DFT results

TmH3 (P63/mmc) was studied in r2SCAN meta-GGA, where its magnetic moment equals 0.47 μB per atom.
Within r2SCAN meta-GGA, a (100)-oriented slab of Fe2RhAu (t_film ≈ 8 Å, surface ∥ parent {110}_tet) is found to have a DOS within ~0.2 eV of EF of 0.774 states/eV per atom, a spin polarization P close to the Fermi level of -68.88 % and a largest single-site spin moment (m_max) of 3.271 μB.
Within MACE-MPA-0 (machine-learned potential), the (11-20) surface of Ca2LuSbO6 (R-3) (11.4 Å film) is found to have a surface energy γ of 1.17 J/m2.
Within r²SCAN-L, Mg2VO4 (Fd-3m) is found to have a DOS within ~0.4 eV of EF of 0.369 states/eV per atom, a spin polarization P close to the Fermi level of 100 % and a largest single-site spin moment (m_max) of 0.981 μB.
The (010) face of YWO4 (Cmmm) (d_slab = 6.9 Å) was studied in r2SCAN meta-GGA, where its electron work function equals 3.78 eV.
A neutral tantalum vacancy defect (site 3 of 3) in Hf3Ta3NbC7 (P1) (28-atom supercell) was studied in r2SCAN meta-GGA, where its average nearest-neighbor outward relaxation at the defect site equals 0.115 Å and its greatest distance moved by any host atom equals 0.156 Å.
The (010) face of Sr2CoReO6 (P21/c) (d_slab = 11.0 Å) was studied in DFT (PBEsol) (remark: not the ground state), where its surface energy γ equals 1.20 J/m2.
ordered BiSe1.75S0.25 (Cm) was studied in r²SCAN+rVV10, where its calculated band gap equals 1.02 eV.
The (11-20) face of Hf2ZrVN4 (R3m) (d_slab = 7.9 Å) was studied in r2SCAN meta-GGA, where its mean NN distance equals 2.071 Å, its extent of the slab's atomic coordinates along the surface normal equals 6.442 Å and its shortest interatomic distance equals 1.858 Å.
CaNiGa6 (P4/mmm) was studied in r2SCAN meta-GGA (remark: doubtful: the average over energy may be far from the value at the Fermi level itself, and can even change the other way), where its DOS within ~0.4 eV of EF equals 0.259 states/eV per atom.
A neutral sulfur-on-gold antisite in AuCu2GaS4 (I-42m) (32-atom supercell) was studied in r2SCAN meta-GGA, where its DOS within ~0.4 eV of EF equals 0.569 states/eV per atom.
The (100) face of AgBiSTe (P4/nmm) (d_slab = 9.4 Å) was studied in PET-MAD-S 1.6 (machine-learned potential), where its surface energy γ equals 0.13 J/m2.
A neutral nitrogen vacancy defect (next to 6 V) in Zr4V2C3N3 (P3m1) (36-atom supercell) was studied in DFT-LDA, where its DOS within ~0.4 eV of EF equals 0.447 states/eV per atom, its spin polarization P close to the Fermi level equals 17.78 %, its total spin magnetic moment of the cell equals 2.979 μB and its largest single-site spin moment (m_max) equals 0.968 μB.
Within DFT (PBEsol), Sc2Ni3Si (P63/mmc) is found to have an E_f of -0.78 eV per atom.
V11Ru (Immm) was studied in DFT (PBEsol), where its bulk modulus equals 212 GPa.
The (11-20) face of HgZn3S3Se (R3m) (d_slab = 9.8 Å) was studied in HSE06 hybrid DFT, where its mean NN distance equals 2.346 Å, its extent of the slab's atomic coordinates along the surface normal equals 8.678 Å and its shortest interatomic distance equals 2.256 Å.